Calculated properties

With PBEsol, we obtain for LiHfPd$_{2}$ (space group #225) a bulk modulus B of 133 GPa.
With BEEF-vdW, we obtain for V$_{3}$NiN (space group #221) a bulk modulus B of 224 GPa.
With PBEsol, we obtain for Li$_{7}$Nb$_{12}$S$_{24}$ (space group #2) a bulk modulus B of 61 GPa.
With SevenNet-0 (machine-learned potential), we obtain for Sc$_{4}$ZnCuGa$_{2}$ (space group #123) a bulk modulus B of 83 GPa.
Calculations on Nb$_{3}$C$_{2}$ (space group #127) with PET-MAD-S 1.6 (machine-learned potential) yield a bulk modulus B of 229 GPa.
With HSE12s, we obtain for Pt$_{2}$Pb$_{3}$ (space group #164) a bulk modulus B of 78 GPa.
Calculations on Ta$_{2}$MoGe$_{2}$Si$_{4}$ (space group #21) with PET-OMat-S (machine-learned potential) yield a bulk modulus B of 177 GPa.
With r2SCAN+rVV10, we obtain for Pb$_{2}$GeBr$_{6}$ (space group #166) a bulk modulus B of 17 GPa.
With PET-OMAD-S (machine-learned potential), we obtain for Pb$_{3}$Si$_{4}$C$_{2}$Ge$_{5}$ (space group #160) a bulk modulus B of 67 GPa.
With r²SCAN, we obtain for Sc$_{2}$PdCu (space group #123) a bulk modulus B of 106 GPa.
Calculations on Ti$_{4}$InC$_{2}$O (space group #187) with HSE06 yield a bulk modulus B of 181 GPa.
Calculations on MgBeZn$_{4}$S$_{6}$ (space group #8) with PET-MAD-S 1.6 (machine-learned potential) yield a bulk modulus B of 75 GPa.
With HSEsol, we obtain for Ba$_{2}$BiBr (space group #166) a bulk modulus B of 22 GPa.
With PET-OMAD-S (machine-learned potential), we obtain for Cd$_{6}$Se$_{5}$Te (space group #164) a bulk modulus B of 63 GPa.
Calculations on Cd$_{2}$Pb$_{2}$SbPAs$_{2}$ (space group #1) with PET-OMAD-S (machine-learned potential) yield a bulk modulus B of 42 GPa.
Calculations on PtPd2Cu9 (space group P4/mmm) with PET-OMat-S (machine-learned potential) yield a bulk modulus B of 160 GPa.
Calculations on TaNbW2 (space group Fm-3m) with WC yield a bulk modulus B of 255 GPa.
With HSE06+D3, we obtain for SrBr2 (space group R-3m) a bulk modulus B of 11 GPa.
With PBEsol, we obtain for ZnSiPBi (space group #9) a bulk modulus B of 64 GPa.
With PBEsol, we obtain for NaBaCdBi (space group F-43m) a bulk modulus B of 26 GPa.
Calculations on CSi$_{4}$ (space group #141) with GFN1-xTB (tight binding) yield a bulk modulus B of 119 GPa.
With rev-vdW-DF2, we obtain for InAlS$_{2}$Se (space group #36) a bulk modulus B of 36 GPa.
Calculations on CaAuZn$_{2}$Ga (space group #107) (same cell size and shape as SrAuZn$_{2}$Ga) with HSE06 yield a bulk modulus B of 50 GPa.
Calculations on CdHgZn$_{2}$Se$_{4}$ (space group #6) with Stillinger-Weber (force field) yield a bulk modulus B of 60 GPa.